Benchmark for Nb3Ni3C (Fd-3m)

Lattice constant a
- expt.: 11.698 Å (eta (filled Ti2Ni type))
- calculated, PBE: 11.39 Å